r2SCAN+rVV10 predicts that SrHgSiS4 (Ama2, orthorhombic) has a ΔE_f of -1.17 eV per atom.
r²SCAN predicts that Ba6Sr3Mg (P21/m, monoclinic) has a ΔE_f of -0.01 eV per atom.